Simulation summary

crystal  symmetry  system  method  remark  ionization potential (IP) [eV]
Ba3Lu2O6(101)  I4/mmm  film thickness 8.4 Å  EV93  -  3.68
Ag2TlAsS4(010)  I222  film thickness 13.6 Å  HSE06  -  5.98
Pt2SSe3  P2_1/m  2D form, 1-layer  r²SCAN+SOC  -  5.92
GaSe  -  2D form  BLYP+D3(BJ)  -  5.30
SnPt3S4Se4  Cm  2D form, thickness of 2 layers  optB88-vdW  doubtful  5.92
Y2Cu2GeSn(11-20)  P3m1  film thickness 4.4 Å  BEEF-vdW  -  3.71
Cd4HgSTe4(11-20)  R3m  film thickness 9.0 Å  HSE06  -  5.78
CoCl3  C2/m  2D form, 1-layer  HISS  -  8.89
MgCdZnS3  P63mc  (10-10) surface, 10.3 Å film  r²SCAN  -  4.49
GeAsSe  C2/m  sheet, 1 layer  HSE06+D3  -  5.21
In2AlN3(100)  I-4m2  film thickness 8.4 Å  r²SCAN  -  5.30
Cs2CaF4(001)  I4/mmm  film thickness 22.1 Å  r²SCAN+SOC  -  6.30
LiBr  -  (11-20) film, about 8 Å thick, with Cl for the outermost Br  MS2  -  7.52
CaPb2O2Cl2  -  2D form  LDA  -  6.41
Hf3Ti2S5Se5  Cm  2D form, thickness of 2 layers  r²SCAN+D3(BJ)  -  5.85
dittmarite-type KH2MnPO5(100)  -  film thickness 11.3 Å  r²SCAN  not the ground state  4.58